First-principles data

Compound  Space group  Case  Method  Remark  Result
Ni2Si  Pnma  V_Ni–Br complex, site: lowest of inequivalent Ni sites, Br neighbours 9 Ni, 1 Si, one Si relocated to a site of Ni, incl. vacancy formation, Br ref. HBr minus H2 released, removed Ni ref. pure element  PBEsol on rescaled r2SCAN geometries  not checked against measurements  E_sol (no ZPE) 5.82 eV; ZPE-corrected solution energy (ZPE from r2SCAN) 5.82 eV
Ta4N5  I4/m  Zr interstitial  RPBE on r2SCAN geometries  not checked against measurements; it pushes an atom of Ta off its site  solution energy of Zr relative to bulk Zr -0.38 eV
TiSi  Pnma  Sb replacing Ti  PBEsol on r2SCAN geometries  not checked against measurements  solution energy of Sb relative to bulk Sb and bulk Ti 4.90 eV
RuTi  Pm-3m  Ga replacing Ti  r2SCAN  not checked against measurements  solution energy of Ga relative to bulk Ga and bulk Ti 0.24 eV
MoC  P-6m2  Ga on Mo's site  optB86b-vdW on r2SCAN geometries  not checked against measurements  solution energy of Ga relative to bulk Ga and bulk Mo 4.22 eV
IrSi  Pnma  Os replacing Ir  optB86b-vdW on r2SCAN geometries  not checked against measurements  solution energy of Os relative to bulk Os and bulk Ir 0.94 eV
MoN  Pnma  Zr on Mo's site  RPBE on r2SCAN geometries  not checked against measurements; the perfect host can distort, which makes this less sure  solution energy of Zr relative to bulk Zr and bulk Mo -1.81 eV
extra Sn atom in amorphous SiO2 with one OH group per six Si  -  total cell charge 0, mean over cells of the lowest-energy site  DD-PBE0 on r2SCAN geometries  not checked against measurements; the glass is a bond-switching model  insertion energy relative to an isolated Sn atom -1.72 eV
NbN  P-6m2  Cd replacing N  r2SCAN  not checked against measurements; a structure wasn't relaxed in its final electronic state  defect formation energy of dissolved Cd, chemical potentials set by bulk Cd and N2 12.90 eV
Ru2Al3  I4/mmm  Ni replacing Al, lowest-energy inequivalent site, rich limits bounded by the elemental phases or spontaneous vacancy formation, competing compounds not considered  PBEsol on r2SCAN geometries  not checked against measurements  solution energy of Ni under Ru-rich conditions, relative to bulk Ni 0.47 eV; solution energy of Ni under Al-rich conditions, relative to bulk Ni 1.59 eV
TaN  P-62m  Zn replacing Ta, lowest-energy inequivalent site, rich limits bounded by the elemental phases or spontaneous vacancy formation, competing compounds not considered  optB86b-vdW on r2SCAN geometries  not checked against measurements; may not be converged with the cell's size  solution energy of Zn under Ta-rich conditions, relative to bulk Zn 3.03 eV; solution energy of Zn under N-rich conditions, relative to bulk Zn 0.35 eV
Al  Fm-3m  substitutional K impurity  RPBE on r2SCAN geometries  not checked against measurements  solution energy of K relative to bulk K 3.13 eV
MoP  P-6m2  interstitial Na  PBEsol on r2SCAN geometries  not checked against measurements  solution energy of Na relative to bulk Na 7.70 eV
Ti2CN  I4_1/amd  V_N–Cl complex, Cl adjacent to 6 Ti, 8 C, 4 N (vacancy creation included, Cl from HCl → H2 release, removed N to the pure element)  r2SCAN  not checked against measurements  E_sol (no ZPE) 4.41 eV; solution energy E_sol including zero-point energy 4.43 eV
PtAl2  Fm-3m  Os replacing Pt  r2SCAN  not checked against measurements  solution energy of Os relative to bulk Os and bulk Pt 2.26 eV
Ta2C  P-3m1  Na replacing Ta, chemical potentials bounded by the elemental phases or spontaneous vacancy formation, competing compounds not considered  optB86b-vdW on r2SCAN geometries  not checked against measurements  solution energy of Na under Ta-rich conditions, relative to bulk Na 4.60 eV; solution energy of Na under C-rich conditions, relative to bulk Na 3.60 eV
TiSi2  Cmcm  S trapped at a vacancy of Ti, S next to 8 Si, including the vacancy's formation, S taken from S2 gas, removed Ti referred to the pure element  RPBE on rescaled r2SCAN geometries  not checked against measurements  E_sol (no ZPE) 3.91 eV; ZPE-corrected solution energy (ZPE from r2SCAN) 3.94 eV
WC  P-6m2  Re interstitial  RPBE on r2SCAN geometries  not checked against measurements  solution energy of Re relative to bulk Re 11.16 eV
Pd2Si  P-62m  Ru replacing Si, lowest-energy inequivalent site, rich limits bounded by the elemental phases or spontaneous vacancy formation, competing compounds not considered  r2SCAN  not checked against measurements  solution energy of Ru under Pd-rich conditions, relative to bulk Ru 1.26 eV; solution energy of Ru under Si-rich conditions, relative to bulk Ru 3.33 eV
La interstitial in a-Ta75Si25  -  largest-void insertion with ionic relaxation, mean of the per-site values  r2SCAN  not checked against measurements; a learned potential made the glass  solution energy relative to bulk La 3.23 eV
an extra Bi atom in amorphous Pd80Si20  -  relaxed from the largest voids, mean over sites  PBEsol on r2SCAN geometries  not checked against measurements; a learned potential made the glass  solution energy relative to bulk Bi 0.10 eV; transition-state solution energy for the easiest hop, relative to bulk bismuth 1.00 eV
extra titanium atom in CH2-bridged organosilicate glass (SiCOH) with a CH2 bridge fraction of 0.25  -  total charge +2, E_F halfway between the band edges, sample mean over cells with the metal at each cell's lowest-energy site  PBEsol on r2SCAN geometries  not checked against measurements; the glass is a bond-switching model  solution energy relative to bulk Ti 3.29 eV; insertion energy relative to an isolated Ti atom -2.53 eV
ScAl  Pm-3m  Ru replacing Al  RPBE on r2SCAN geometries  not checked against measurements  solution energy of Ru relative to bulk Ru and bulk Al -0.66 eV
Ta2AlC  P6_3/mmc  In interstitial  PBEsol on r2SCAN geometries  not checked against measurements; it pushes an atom of Al off its site  solution energy of In relative to bulk In 2.72 eV
Ni interstitial in a-InGaZnO4  -  total charge +2, E_F halfway between the band edges, sample mean over cells with the metal at each cell's lowest-energy site  r2SCAN  not checked against measurements; a learned potential made the glass  solution energy relative to bulk Ni -1.59 eV; insertion energy relative to an isolated Ni atom -6.18 eV
Ge interstitial in a-Si2N2O  -  total charge +2, E_F halfway between the band edges, sample mean over cells with the metal at each cell's lowest-energy site  r2SCAN+rVV10 on r2SCAN geometries  not checked against measurements; a learned potential made the glass; the guest binds to a flaw of the glass in some cells  solution energy relative to bulk Ge 3.07 eV; insertion energy relative to an isolated Ge atom -0.99 eV
TiN  Fm-3m  In replacing Ti  r2SCAN  not checked against measurements  solution energy of In relative to bulk In and bulk Ti 5.99 eV
MoSi2  I4/mmm  S trapped at a vacancy of Si, S next to 5 Mo and 9 Si, including the vacancy's formation, S taken from S2 gas, removed Si referred to the pure element  RPBE on rescaled r2SCAN geometries  not checked against measurements; vacancy energies converge slowly with the cell's size in this crystal  E_sol (no ZPE) 1.26 eV; ZPE-corrected solution energy (ZPE from r2SCAN) 1.29 eV
an extra Mn atom in porous organosilicate glass (SiCOH) with two methyl groups to three Si  -  charge +2, Fermi level at mid-gap, mean over cells' lowest sites  HSE06 on r2SCAN geometries  not checked against measurements; the glass is a bond-switching model  insertion energy relative to an isolated Mn atom -0.66 eV
ZrB2  P6/mmm  Os replacing Zr, chemical potentials bounded by the elemental phases or spontaneous vacancy formation, competing compounds not considered  optB86b-vdW on r2SCAN geometries  not checked against measurements; may not be converged with the cell's size  solution energy of Os under Zr-rich conditions, relative to bulk Os 5.12 eV; solution energy of Os under B-rich conditions, relative to bulk Os 1.96 eV
Zn interstitial in a-SrTiO3  -  total charge +2, E_F halfway between the band edges, sample mean over cells with the metal at each cell's lowest-energy site  r2SCAN  not checked against measurements; a learned potential made the glass  solution energy relative to bulk Zn -0.92 eV; insertion energy relative to an isolated Zn atom -2.40 eV
Ni3Si  Pm-3m  Cu replacing Ni, chemical potentials bounded by the elemental phases or spontaneous vacancy formation, competing compounds not considered  optB86b-vdW on r2SCAN geometries  not checked against measurements  solution energy of Cu under Ni-rich conditions, relative to bulk Cu 0.43 eV; solution energy of Cu under Si-rich conditions, relative to bulk Cu -0.17 eV